Simulation summary

compound  symmetry  method  remark  formation energy of an Ru Frenkel pair (isolated vacancy and interstitial) [eV]
hexagonal Ru  P6₃/mmc  r²SCAN  not checked against measurements  11.03